First-principles data

Vacancy-mediated iridium diffusion in cubic purple plague (space group No. 225) (substituting for Al, as a complex with a vacant Al site) was studied in PBEsol on r²SCAN geometries (remark: the same calculation in r2SCAN missed its lab check), where its extrinsic diffusion activation energy (fixed vacancy concentration) equals 0.53 eV.
Within RPBE on r²SCAN geometries, vacancy-mediated yttrium diffusion in cubic IrAl intermetallic (space group No. 221) (substituting for Ir, as a complex with a vacant Ir site) (remark: the same calculation in r2SCAN missed its lab check; may not be converged with the cell's size; an upper bound) is found to have an extrinsic diffusion activation energy (fixed vacancy concentration) of 3.36 eV.
Ca migration by the vacancy mechanism in Mo3Si (space group Pm-3n) (on Mo's site, paired with a vacancy of Mo) was studied in r2SCAN (remark: this method missed its lab check), where its extrinsic diffusion activation energy (fixed vacancy concentration) equals 2.65 eV.
Vacancy-mediated titanium diffusion in cubic trinickel silicide (space group No. 221) (substituting for Ni, as a complex with a vacant Ni site) was studied in r2SCAN (remark: this method missed its lab check; an upper bound), where its extrinsic diffusion activation energy (fixed vacancy concentration) equals 0.98 eV.
Within RPBE on r²SCAN geometries, vacancy-mediated scandium diffusion in hexagonal molybdenum phosphide (space group No. 187) (substituting for Mo, as a complex with a vacant Mo site) (remark: the same calculation in r2SCAN missed its lab check; a structure wasn't relaxed in its final electronic state) is found to have an extrinsic diffusion activation energy (fixed vacancy concentration) of 3.70 eV.
Vacancy-mediated potassium diffusion in cubic rhodium aluminide (space group No. 221) (substituting for Al, as a complex with a vacant Al site) was studied in PBEsol on r²SCAN geometries (remark: the same calculation in r2SCAN missed its lab check; an upper bound), where its extrinsic diffusion activation energy (fixed vacancy concentration) equals 2.01 eV.
Ge migration by the vacancy mechanism in ZrN (space group Fm-3m) (on N's site, paired with a vacancy of N) was studied in PBEsol on r²SCAN geometries (remark: the same calculation in r2SCAN missed its lab check), where its extrinsic diffusion activation energy (fixed vacancy concentration) equals 3.32 eV.
Within PBEsol on r²SCAN geometries, vacancy-mediated scandium diffusion in hexagonal tantalum nitride (space group No. 189) (substituting for Ta, as a complex with a vacant Ta site) (remark: the same calculation in r2SCAN missed its lab check; may not be converged with the cell's size) is found to have an extrinsic diffusion activation energy (fixed vacancy concentration) of 4.31 eV.
Within RPBE on r²SCAN geometries, vacancy-mediated palladium diffusion in cubic nickel disilicide (space group No. 225) (substituting for Si, as a complex with a vacant Si site) (remark: the same calculation in r2SCAN missed its lab check; a lower, disordered structure isn't counted; may not be converged with the cell's size) is found to have an extrinsic diffusion activation energy (fixed vacancy concentration) of 1.61 eV.
Within PBEsol on r²SCAN geometries, vacancy-mediated lanthanum diffusion in cubic platinum dialuminide (space group No. 225) (substituting for Al, as a complex with a vacant Al site) (remark: the same calculation in r2SCAN missed its lab check; may not be converged with the cell's size) is found to have an extrinsic diffusion activation energy (fixed vacancy concentration) of -0.08 eV.
Within RPBE on r²SCAN geometries, vacancy-mediated yttrium diffusion in hexagonal tantalum aluminum carbide (Ta2AlC) (space group No. 194) (initial configuration Y on Al site plus V(Al), ground-state pair has Y shifted to the Ta site) (remark: the same calculation in r2SCAN missed its lab check; an upper bound) is found to have an extrinsic diffusion activation energy (fixed vacancy concentration) of 0.75 eV.
Vacancy-mediated hafnium diffusion in hexagonal titanium silicon carbide (space group No. 194) (substituting for Si, as a complex with a vacant Si site) was studied in r2SCAN (remark: this method missed its lab check), where its extrinsic diffusion activation energy (fixed vacancy concentration) equals 1.17 eV.
Within PBEsol on r²SCAN geometries, vacancy-mediated scandium diffusion in hexagonal vanadium nitride (space group No. 187) (substituting for V, as a complex with a vacant V site) (remark: the same calculation in r2SCAN missed its lab check; a structure wasn't relaxed in its final electronic state) is found to have an extrinsic diffusion activation energy (fixed vacancy concentration) of 2.05 eV.
Vacancy-mediated rhodium diffusion in hexagonal molybdenum monocarbide (space group No. 187) (substituting for Mo, as a complex with a vacant Mo site) was studied in RPBE on r²SCAN geometries (remark: the same calculation in r2SCAN missed its lab check), where its extrinsic diffusion activation energy (fixed vacancy concentration) equals 2.69 eV.
Vacancy-mediated palladium diffusion in tetragonal dititanium nitride (space group No. 136) (substituting for Ti, as a complex with a vacant Ti site) was studied in r2SCAN (remark: this method missed its lab check), where its extrinsic diffusion activation energy (fixed vacancy concentration) equals 1.76 eV.
Within optB86b-vdW on r²SCAN geometries, vacancy-mediated palladium diffusion in cubic ruthenium monosilicide (space group No. 221) (substituting for Ru, as a complex with a vacant Ru site) (remark: the same calculation in r2SCAN missed its lab check; may not be converged with the cell's size; an upper bound) is found to have an extrinsic diffusion activation energy (fixed vacancy concentration) of 3.34 eV.